crystal, symmetry, theory, computed electronic band gap [eV]
Ta₃Te₄, "P6₃/m, hexagonal", r2SCAN, 0.00